Calculated properties

Q: What does DFT (r2SCAN) give for Ti2Ge3C5 (R3m) (remark: without LO-TO splitting)?
A: The highest zone-center phonon is 764 cm⁻¹.

Q: What does PET-OMat-S (machine-learned potential) give for ScPt2 (I4/mmm) (remark: without LO-TO splitting)?
A: The highest zone-center phonon is 199 cm⁻¹.

Task: estimate the HSE06+D3 result for solid hydrogen peroxide (HO) (P41212) (remark: without LO-TO splitting).
Answer: highest zone-center phonon 3424 cm⁻¹

Task: estimate the DFT (r2SCAN) result for monoclinic Mg2Ge2PBi3 (C2) (remark: doubtful: differences from other cells or methods may come from unequal k-meshes, smearings or other settings; without LO-TO splitting).
Answer: highest zone-center phonon 348 cm⁻¹

Q: What does r2SCAN+rVV10 give for rhombohedral MoV2S6 (R-3) (+1.6% uniaxial deformation along [11-20]) (remark: without LO-TO splitting)?
A: The highest zone-center phonon is 440 cm⁻¹.

In the lab, unstrained CdSe (zincblende, F-43m) shows a zone-centre TO phonon of 169 cm⁻¹ (300 K).
Task: estimate the bond-order (force field) result for zinc blende cadmium selenide (F-43m) (+3% uniaxial deformation along [110]) (remark: without LO-TO splitting).
Answer: highest zone-center phonon 225 cm⁻¹

Task: estimate the hybrid DFT (HSE06) result for monoclinic ordered AgGaSe0.5S0.5Te (C2) ((001) in-plane biaxial strain of +1%, no out-of-plane cell relaxation) (remark: without LO-TO splitting).
Answer: highest zone-center phonon 314 cm⁻¹

Q: What does DFT (r2SCAN) give for monoclinic Ba2MgIn3 (Cm) ((001) in-plane biaxial strain of +1.5%, no out-of-plane cell relaxation) (remark: without LO-TO splitting)?
A: The highest zone-center phonon is 205 cm⁻¹.

Q: What does MACE-MPA-0 (machine-learned potential) give for cubic NbCo4Al (F-43m) (+0.75% uniaxial deformation along [001]) (remark: without LO-TO splitting)?
A: The highest zone-center phonon is 338 cm⁻¹.

Q: What does DFT-PBEsol give for tetragonal bismuth oxytelluride (I4/mmm) ((001) in-plane biaxial strain of +1.6%, no out-of-plane cell relaxation) (remark: without LO-TO splitting)?
A: The highest zone-center phonon is 371 cm⁻¹.

Task: estimate the r2SCAN+D3(BJ)-ATM result for NaBiHf2O6 (Imm2) (remark: without LO-TO splitting).
Answer: highest zone-center phonon 804 cm⁻¹

Task: estimate the DFT-PBEsol result for Cs2Ni3Se4 (Fmmm) (remark: without LO-TO splitting).
Answer: highest zone-center phonon 308 cm⁻¹

Task: estimate the hybrid DFT (HSE06) result for cubic Cs2KMoF6 (Fm-3m) (remark: without LO-TO splitting).
Answer: highest zone-center phonon 524 cm⁻¹

Q: What does hybrid DFT (HSE06) give for cubic PtCd2 (Fm-3m) (remark: without LO-TO splitting)?
A: The highest zone-center phonon is 131 cm⁻¹.

Task: estimate the PET-OMat-S (machine-learned potential) result for orthorhombic NiSiGe (Pmn21) (cell parameters taken from PtSiGe) (remark: without LO-TO splitting).
Answer: highest zone-center phonon 292 cm⁻¹

Task: estimate the DFT (r2SCAN) result for monoclinic ordered NaSi0.5Ge0.5H3 (Pm) (remark: without LO-TO splitting).
Answer: highest zone-center phonon 1953 cm⁻¹